Computed values

Calculations on O vacancy with added H near the amorphous Al₂O₃/amorphous InGaZnO₄ interface (z = 1.6 Å into amorphous InGaZnO₄, with z = 0 at interface 2) with DFT-HSE06 (remark: one site in one model; includes a wider rearrangement of the stack; a lower structure may be missing; the passivant doesn't stay bonded at the defect; an unsure charge correction; its depth differs with its charge; not checked against measurements) yield an energy of reaction for passivation, atoms referenced to H₂ molecules, Fermi energy at midgap of a-InGaZnO₄ (negative = exothermic) of -1.76 eV.
Calculations on the reaction Al(iPr-amd)I* → Al(iPr-amd)* + I* on Al/Co-terminated CoAl(110) (iPr-amd: N,N'-diisopropylacetamidinate) with harmonic transition-state theory on optB88-vdW//rev-vdW-DF2 (remark: the same calculation in rev-vdW-DF2 missed its lab check on barriers) yield a log10 of the reverse rate coefficient in s⁻¹ per surface site at 300 °C, for unit coverages of the reacting species of 9.1.
With DFT-HSE06, we obtain for near-interfacial V_O in an amorphous Al₂O₃/SiO₂ bilayer, both layers amorphous (site in the amorphous SiO₂ film, 4.7 Å off interface 1, CN = 2 (Si)) (remark: one site in one model; this method missed its lab check; includes rebonding) a ΔQ (+2/0) of 18.2 amu^½ Å.
Calculations on the Si-Cl pair (Si on Cu's site and Cl on Cu's site) in Cu (Fm-3m, no. 225) (supercell size: 108 sites) with RPBE on rescaled r2SCAN geometries (remark: not checked against measurements; only an order of magnitude, with no vibrational entropy) yield a common logarithm of the equilibrium pair formation constant at 100 °C (pairs over the product of unbound solutes, each normalised per host atom, at infinite dilution) of 1.8 and a common logarithm of the equilibrium pair formation constant at 400 °C (pairs over the product of unbound solutes, each normalised per host atom, at infinite dilution) of 1.3.